First-principles data

Q: What does DFT-LDA give for monoclinic (P21/c) Hf0.5Zr0.5O2 with Al on 6.25% of the cation sites, compensating vacancies on 1.56% of the O sites and uncompensated vacancies on 3.12% of the O sites (stress-free, one quasi-random Hf15Zr15Al2O61 cell) (remark: not checked against measurements)?
A: The smallest of the three pseudocubic lattice parameters is 5.045 angstrom, the second-longest pseudocubic lattice parameter is 5.122 angstrom and the longest cell edge in the pseudocubic setting is 5.196 angstrom.

Q: What does HSE give for monoclinic P21/c HfO2 with Si replacing 6.25% of the cations, the Si filling neighbouring cation planes one after another, normal to the polar phase's c axis (stress-free, Hf30Si2O64 cell) (remark: not checked against measurements)?
A: The smallest of the three pseudocubic lattice parameters is 5.103 angstrom, the second-longest pseudocubic lattice parameter is 5.115 angstrom and the longest cell edge in the pseudocubic setting is 5.340 angstrom.

Task: estimate the GGA-PBEsol result for P21/c Hf0.5Zr0.5O2 with 6.25% of the cations replaced by Ce (clamped to the polar phase's (001) plane at 0% biaxial strain, in its own lowest orientation, one quasi-random Hf15Zr15Ce2O64 cell) (remark: not checked against measurements).
Answer: smallest of the three pseudocubic lattice parameters 5.061 angstrom, second-longest pseudocubic lattice parameter 5.260 angstrom and longest cell edge in the pseudocubic setting 5.296 angstrom

Q: What does DFT-LDA give for the tetragonal P42/nmc phase of Hf0.5Zr0.5O2 with Y (12.5% of cation sites) and Ti (6.25% of cation sites), charge-balanced by vacancies on 3.12% of the O sublattice (stress-free, one quasi-random Hf13Zr13Y4Ti2O62 cell) (remark: not checked against measurements; the tetragonal cell is distorted, and is tetragonal only on average)?
A: The smallest of the three pseudocubic lattice parameters is 5.042 angstrom, the second-longest pseudocubic lattice parameter is 5.061 angstrom and the longest cell edge in the pseudocubic setting is 5.099 angstrom.

Task: estimate the GGA-PBEsol result for P21/c Hf0.5Zr0.5O2 with 6.25% of the cations replaced by Sn (clamped to the polar phase's (001) plane at +2% biaxial strain, in its own lowest orientation, one quasi-random Hf15Zr15Sn2O64 cell) (remark: not checked against measurements).
Answer: smallest of the three pseudocubic lattice parameters 5.129 angstrom, second-longest pseudocubic lattice parameter 5.133 angstrom and longest cell edge in the pseudocubic setting 5.353 angstrom

Task: estimate the DFT-LDA result for polar orthorhombic (Pca21) ZrO2 with Ba on 3.12% of the cation sites and compensating vacancies on 1.56% of the O sites (clamped to the polar phase's (001) plane at -2% biaxial strain, in its own lowest orientation, one quasi-random Zr31BaO63 cell) (remark: not checked against measurements).
Answer: smallest of the three pseudocubic lattice parameters 4.917 angstrom, second-longest pseudocubic lattice parameter 5.127 angstrom and longest cell edge in the pseudocubic setting 5.251 angstrom

Task: estimate the r2SCAN+rVV10 result for monoclinic (P21/c) HfO2 with Zr on 50% of the cation sites, with the dopants filling adjacent cation planes in turn, normal to the polar phase's c axis (stress-free, Hf16Zr16O64 cell).
Answer: smallest of the three pseudocubic lattice parameters 5.108 angstrom, second-longest pseudocubic lattice parameter 5.209 angstrom and longest cell edge in the pseudocubic setting 5.274 angstrom

Q: What does r²SCAN give for Ba-doped monoclinic Hf0.5Zr0.5O2 (P21/c) with Ba on 6.25% of cation sites and charge-compensating vacancies on 3.12% of O sites (clamped to the polar phase's (001) plane at +2% biaxial strain, in its own lowest orientation, one quasi-random Hf15Zr15Ba2O62 cell) (remark: not checked against measurements)?
A: The smallest of the three pseudocubic lattice parameters is 5.152 angstrom, the second-longest pseudocubic lattice parameter is 5.167 angstrom and the longest cell edge in the pseudocubic setting is 5.419 angstrom.